CaRh6As4 [P-6m2, #187], bismuth-for-arsenic substitution (BiAs) (9-fold site), substitution level 1/12
functional: r2SCAN
lattice constant a: 7.305 Å
lattice constant c: 3.785 Å
mean distance from the doped site to its 9 nearest neighbours: 2.677 Å
change in volume per atom: 2.463 %

Al2Si2O7, (010)-oriented slab, slab thickness of about 12 Å, indexed in the ordered cell, Al atoms nearest the surface replaced with In
functional: HSEsol
electron affinity: 2.84 eV

Mg2CuAl [P63/mmc, #194], (11-20) face, film thickness 10.9 Å
functional: r2SCAN
work function: 4.10 eV

TaZrS4 [P2/m, #10], neutral vacant sulfur site (VS) (next to 1 Ta and 2 Zr), 24 atoms per supercell
functional: r2SCAN+D3(BJ)
mean outward shift of the defect site's first shell of neighbours: 0.330 Å
largest shift of a host atom: 0.449 Å

HfFeCo4 [F-43m, #216]
functional: PBEsol+DMFT
largest lasting moment of a d shell in the paramagnet: 2.589 μB
largest instantaneous moment of a d shell: 2.787 μB

FeIr6Pt [P4/mmm, #123], neutral vacant iron site (VFe), 32-atom host supercell, chemical potentials taken from the elemental phases
functional: HSE06
remark: doubtful: it includes the strain energy of another functional's geometry
defect formation energy: 3.60 eV

Sr2Pt2InSn3 [Cm, #8]
functional: PBEsol
bulk modulus: 62 GPa

Ag2In3 [P4/mbm, #127], (100) face, film thickness 7.5 Å
functional: mBEEF
calculated band gap: 0.00 eV